formula & symmetry & theory & min. optical phonon freq. at Γ (imag. as negative) [1/cm] \\
\hline
Sc$_2$AuIn$_3$ & P3m1, No. 156 & PET-MAD-S 1.6 (machine-learned potential) & 64.46 \\
Cd$_3$AsCl$_3$ & Pm, No. 6 & PET-OMAD-S (machine-learned potential) & 31.35 \\